Simulation summary

According to r2SCAN with HSE06 band edges, ZnO (10-10) with a VIr overlayer (remark: this method failed its lab check) has a Schottky barrier height for electrons of -0.13 eV and a Schottky barrier height for holes of 2.62 eV.
According to r2SCAN+rVV10 with HSE06 band edges, Ga2AsP (100) [P-4m2] [zincblende (110)] on top of YNiBi (110) [F-43m] has a valence band lineup (film measured from the substrate) of -0.72 eV and a conduction band lineup (film measured from the substrate) of 0.82 eV.
At the r2SCAN+rVV10 level, Mg (0001) [P63/mmc] with a Pt2B (10-10) [P63/mmc] overlayer shows an interfacial work of separation of 2.98 J/m², a minimum atom–atom distance between film and substrate of 2.53 angstrom and a work function of the film minus that of the substrate of 1.45 eV.
At the r²SCAN level, amorphous Zr0.9Hf0.1O2 on monolayer MoTe2 (remark: a learned potential made the glass; this method failed its lab check) shows a density of the dielectric of 5.627 g/cm^3 and an optical dielectric constant of the insulator of 4.476.
At the r2SCAN+rVV10 level, PtS (110) [P42/mmc] with a Hf3Te2 (001) [I4/mmm] overlayer shows a minimum atom–atom distance between film and substrate of 2.55 angstrom and a dipole-induced potential shift at the interface of -1.69 eV.
At the r2SCAN+rVV10 level, W (111) [Im-3m] with a BN (0001) [P63/mmc] overlayer (remark: this method missed its lab check) shows a normal component of the film's electronic dielectric tensor of 2.73.
According to r2SCAN+rVV10, Si (110) [Fd-3m] with an YScO3 (100) [Pnma] overlayer has an interfacial work of separation of 1.53 J/m², a minimum atom–atom distance between film and substrate of 1.73 angstrom and a dipole-induced potential shift at the interface of -2.77 eV.
According to r2SCAN with HSE06 band edges, Si (110) with an Y3Si5 overlayer, with segregated Ba (remark: this method failed its lab check) has a Schottky barrier height for electrons of 0.48 eV and a Schottky barrier height for holes of 0.64 eV.
According to r²SCAN, PtSi on Si(110), with segregated Ca has an interface energy E_int of 0.35 J/m².
At the dielectric-dependent PBE0 level, Al0.9Hf0.1O1.55 deposited on monolayer MoS2 (remark: a learned potential made the glass; this method failed its lab check) shows a theoretical insulator bandgap Eg of 7.106 eV.
According to r2SCAN+rVV10 with HSE06 band edges, YF3 (010) [Pnma] on top of CuGaSe2 (110) [I-42d] has a valence band lineup (film measured from the substrate) of -5.43 eV and a conduction band lineup (film measured from the substrate) of 3.52 eV.
According to r²SCAN, Bi3Fe on amorphous HfO2 (remark: a learned potential made the glass) has a vacuum WF of the gate electrode with the dielectric removed of 4.054 eV and an unrelaxed Wad of 0.191 J/m².
According to r2SCAN+rVV10, La4O4Se3 (100) [Amm2] with a ZnTe (100) [F-43m] overlayer has an interfacial work of separation of 0.51 J/m², a minimum atom–atom distance between film and substrate of 1.97 angstrom and a dipole-induced potential shift at the interface of 1.38 eV.
At the r2SCAN+rVV10 with HSE06 band edges level, GeTe (100) [Fm-3m] on top of AgLaOS (001) [P4/nmm] shows a valence band lineup (film measured from the substrate) of 0.62 eV and a conduction band lineup (film measured from the substrate) of -1.50 eV.
According to dielectric-dependent PBE0, amorphous Zr0.8Ba0.2O1.8 on GaN (remark: a learned potential made the glass) has a theoretical insulator bandgap Eg of 5.974 eV.
According to r²SCAN, C_Ge or C_Si at the Si0.75Ge0.25/Si(001) interface (at a coverage of 1.69 × 10¹⁴ atoms cm⁻²) (remark: the alloy is an ordered stand-in) has a segregation energy relative to bulk silicon of -0.04 eV, an E_seg (relative to bulk Si0.75Ge0.25) of -0.10 eV, an E(impurity in Si0.75Ge0.25) − E(impurity in Si) of 0.06 eV and a band offset shift (Si0.75Ge0.25 − Si) of -0.01 eV.
According to r²SCAN, the PbZn/Al2O3 interface (remark: a learned potential made the glass; this method failed a lab check: effective work function on HfO₂) has an EWF of 4.030 eV.
At the r2SCAN+rVV10 level, Mg2Sn (110) [Fm-3m] with a Bi (01-12) [R-3m] overlayer (remark: this method failed a lab check: work of separation) shows an interfacial work of separation of 0.79 J/m².
According to r2SCAN+rVV10, Co (0001) [P63/mmc] with a HfSiO4 (101) [I41/amd] overlayer (remark: this method missed its lab check) has an out-of-plane static dielectric constant of the film of 11.6.
At the r2SCAN+rVV10 level, GaTe (20-1) [C2/m] with a PrMg2 (100) [Fd-3m] overlayer shows a minimum atom–atom distance between film and substrate of 2.69 angstrom and a dipole-induced potential shift at the interface of -1.50 eV.
According to r²SCAN, Ge (111) with a VRh3 overlayer has an interface energy E_int of 0.39 J/m².
According to r2SCAN+rVV10, Pm-3m CuAu3(110) on Pnma YScO3(001) (remark: this method failed a lab check: work of separation) has an interfacial work of separation of 1.62 J/m².
According to r2SCAN with hybrid band edges, Be0.3Ca0.7O deposited on GaN (remark: a learned potential made the glass; this method failed a lab check: barrier for electrons) has a conduction band discontinuity (barrier for electrons) of 1.124 eV.
At the a dielectric-dependent hybrid+SOC level, the Bi0.5La0.5ScO3–PbHfO3 heterointerface on a (001) PbHf0.5Sn0.5O3 substrate (remark: this method failed a lab check: barrier for electrons) shows a conduction band lineup (second layer measured from the first layer) of -0.112 eV.